Computed values

beta-gallia, Zr–Be complex (ZrGa–BeGa), charge +1, spin 1/2, on the Ga site with 4 O at a mean 1.84 Å and the Ga site with 6 O at a mean 2.00 Å, about C1 symmetry, nucleus: Ga with 6 O at 1.92 to 2.11 Å, 2.11 Å from the atom with the most spin by hybrid DFT (HSE06) (remark: the isotropic part lacks core polarization) -> ⁶⁹Ga isotropic hyperfine coupling -46.0 MHz, dipolar hyperfine coupling T(⁶⁹Ga) (A∥ = A_iso + 2T) -0.81 MHz